DFT results

PBE+D3(BJ) gives Hf1 Se2 Sn1 Te2 (Pm) an average layer spacing d_avg of 6.465 angstrom.

PBE+D3(BJ) predicts that Br1 In1 Sb2 Se4 (C2/m) has an average layer spacing d_avg of 5.885 angstrom.